Simulation summary

With HSE06, we obtain for a strontium dopant on a hafnium site in monoclinic HfO₂ (net spin 2 μB at charge +2 and 1 μB at charge +1, in a metastable form at charge +1) (remark: from an extrapolated curve; such values missed their lab check) a relaxation energy (charge +2, from the geometry of charge +1) of 1.09 eV and a Huang Rhys factor (charge +2, from the geometry of charge +1) of 30.

With DD-r2SCAN, we obtain for interstitial silicon in alpha-quartz SiO₂ (space group P3₂21) (net spin 1 μB at charge +3 and 0 μB at charge +2) (remark: one charge is never the lowest (negative U); an unsure charge correction; such values missed their lab check) a relaxation energy (charge +3, from the geometry of charge +2) of 2.03 eV, a Huang Rhys factor (charge +3, from the geometry of charge +2) of 50, an effective phonon energy (charge +3, along the +3/+2 configuration coordinate) of 36 meV, a relaxation energy (charge +2, from the geometry of charge +3) of 1.87 eV, a Huang Rhys factor (charge +2, from the geometry of charge +3) of 57 and an effective phonon energy (charge +2, along the +3/+2 configuration coordinate) of 28 meV.

Calculations on interstitial oxygen in α-Al₂O₃ (net spin 1 μB at charge +1 and 0 μB at charge 0) with DD-r2SCAN (remark: such values missed their lab check) yield a relaxation energy (charge +1, from the geometry of charge 0) of 1.79 eV, a Huang Rhys factor (charge +1, from the geometry of charge 0) of 37, an effective phonon energy (charge +1, along the +1/0 configuration coordinate) of 42 meV, a relaxation energy (charge 0, from the geometry of charge +1) of 1.90 eV, a Huang Rhys factor (charge 0, from the geometry of charge +1) of 31 and an effective phonon energy (charge 0, along the +1/0 configuration coordinate) of 56 meV.

With r²SCAN, we obtain for a gold dopant on a silicon site in beta-Si₃N₄ (space group P6₃/m) (net spin 0 μB at charge -1 and 1 μB at charge -2, in a metastable form at charge -2) (remark: the spin is unsure; such values missed their lab check) a relaxation energy (charge -1, from the geometry of charge -2) of 0.55 eV, a Huang Rhys factor (charge -1, from the geometry of charge -2) of 9.6, an effective phonon energy (charge -1, along the -1/-2 configuration coordinate) of 42 meV, a relaxation energy (charge -2, from the geometry of charge -1) of 0.56 eV, a Huang Rhys factor (charge -2, from the geometry of charge -1) of 10 and an effective phonon energy (charge -2, along the -1/-2 configuration coordinate) of 42 meV.

Calculations on Ca on Ga's site next to a vacancy of N in wurtzite GaN (space group P63mc) (net spin 1 μB at charge +1 and 0 μB at charge 0) with HISS (remark: such values missed their lab check) yield a relaxation energy (charge +1, from the geometry of charge 0) of 0.99 eV, a Huang Rhys factor (charge +1, from the geometry of charge 0) of 42, an effective phonon energy (charge +1, along the +1/0 configuration coordinate) of 21 meV, a relaxation energy (charge 0, from the geometry of charge +1) of 1.04 eV, a Huang Rhys factor (charge 0, from the geometry of charge +1) of 40 and an effective phonon energy (charge 0, along the +1/0 configuration coordinate) of 24 meV.

Calculations on a vacancy of Si in diamond cubic Si (space group Fd-3m) (net spin 1 μB at charge +1 and 0 μB at charge 0) with r²SCAN (remark: the spin is unsure; a lower electronic state was found; may be wrong, to judge by measurements; from an extrapolated curve; such values missed their lab check) yield a relaxation energy (charge +1, from the geometry of charge 0) of 0.26 eV and a Huang Rhys factor (charge +1, from the geometry of charge 0) of 21.

With HSE06, we obtain for a sulfur dopant on a silicon site in 4H-SiC (on the quasi-cubic site of Si, net spin 0 μB at charge 0 and 1 μB at charge -1, in a metastable form at charge 0) (remark: such values missed their lab check) a relaxation energy (charge 0, from the geometry of charge -1) of 0.52 eV, a Huang Rhys factor (charge 0, from the geometry of charge -1) of 6.4, an effective phonon energy (charge 0, along the 0/-1 configuration coordinate) of 76 meV, an effective phonon energy (charge -1, along the 0/-1 configuration coordinate) of 67 meV and an emission width at 0 K (hole capture at charge -1) of 0.47 eV.

Calculations on a vacancy of O next to a vacancy of Zn in InGaZnO4 (space group P2/m) (with its cations ordered, on the O site with 2 Ga + 2 Zn neighbours at a mean 1.99 Å, net spin 0 μB at charge +2 and 1 μB at charge +1, in a metastable form at charge +1) with HSE06 (remark: one charge is never the lowest (negative U); from an extrapolated curve; such values missed their lab check) yield a relaxation energy (charge +1, from the geometry of charge +2) of 1.19 eV and a Huang Rhys factor (charge +1, from the geometry of charge +2) of 49.